Calculated properties

At the PBE+D3(BJ) level, Ga2AlInO6 (space group R3) (remark: doubtful: it includes the strain energy of another functional's geometry) shows an energy of mixing from InGa3O6 and InAl3O6 in the R3 structure of 2.733 meV/atom.